Simulation summary

Formula, Case, Functional, Remark, Result
bare β-Mo2N(001), "reaction Hf(NMe2)4 → C8H23HfN4* + H* (by C-H scission, on the surface's metal atoms; Hf(NMe2)4 = tetrakis(dimethylamido)hafnium), 1.44 nm² of surface per supercell", r²SCAN+rVV10, r2SCAN+rVV10's magnetism here may be an artefact; the slab has a lower form, C–H separation at the saddle point for the bond that breaks 1.60 angstrom; lower bound on ν_imag of the transition state 1026 cm⁻¹; ΔZPE‡ relative to the separated reactants -0.06 eV
"bare cubic TaN(100), distorted", "reaction Hf(NEtMe)4 → C12H31HfN4* + H* (by C-H scission, on the surface's metal atoms; Hf(NEtMe)4 = tetrakis(ethylmethylamido)hafnium), 1.54 nm² cell", r²SCAN+rVV10, a structure isn't fully relaxed; the ideal slab's distortion is peculiar to this cell, C–H separation at the saddle point for the bond that breaks 1.57 angstrom; lower bound on ν_imag of the transition state 1096 cm⁻¹
"Mo(110), with half a layer of O in threefold hollows (2×1)", "reaction RuCp2 → C10H9Ru* + H* (by C-H scission, on the surface's metal atoms; RuCp2 = bis(cyclopentadienyl)ruthenium), 1.12 nm² cell", r²SCAN+rVV10, -, C–H separation at the saddle point for the bond that breaks 1.52 angstrom; lower bound on ν_imag of the transition state 1063 cm⁻¹; ΔZPE‡ relative to the separated reactants -0.15 eV
clean Ru(0001) surface, "reaction C6H15O3Si* → C6H14O3Si + H* at a full inhibitor layer of trimethoxy(propyl)silane (bound by Si(nPr)(OMe)3 → SiC6H15O3* + ½ H2; 1.9 per nm²), 1.57 nm² of surface per supercell", r²SCAN+rVV10, -, C–H separation at the saddle point for the bond that breaks 1.55 angstrom; C–Ru separation at the saddle point for the bond that breaks 2.13 angstrom; shorter of the two scissile oxygen–ruthenium bond distances at the transition state 2.30 angstrom; oxygen–ruthenium distance in the transition state for the longer of the two such bonds broken in the reaction 2.30 angstrom; lower bound on ν_imag of the transition state 900 cm⁻¹; ΔZPE‡ -0.14 eV
pristine (100) surface of TiC, "reaction RuCp2 → C10H9Ru* + H* (by C-H scission; RuCp2 = bis(cyclopentadienyl)ruthenium), 1.21 nm² of surface per supercell", r²SCAN+rVV10, -, C–H separation at the saddle point for the bond that breaks 1.55 angstrom; lower bound on ν_imag of the transition state 1062 cm⁻¹; ΔZPE‡ relative to the separated reactants -0.16 eV
clean Cu(111) surface, "reaction Ta(NtBu)(NMe2)3 → C10H26N4Ta* + H* (by C-H scission; Ta(NtBu)(NMe2)3 = (tert-butylimido)tris(dimethylamido)tantalum), 1.48 nm² of surface per supercell", r²SCAN+rVV10, -, C–H separation at the saddle point for the bond that breaks 1.56 angstrom; lower bound on ν_imag of the transition state 728 cm⁻¹; ΔZPE‡ relative to the separated reactants -0.13 eV
disordered RuO2 on Ru(0001) with an OH density of 3.8 nm⁻² (ruthenium native-oxide model), "reaction Mo(NMe2)4 → C8H23MoN4* + H* (by C-H scission; Mo(NMe2)4 = tetrakis(dimethylamido)molybdenum), 1.57 nm² of surface per supercell", r²SCAN+rVV10, one patch of a glass that a learned potential made, C–H separation at the saddle point for the bond that breaks 1.62 angstrom; lower bound on ν_imag of the transition state 452 cm⁻¹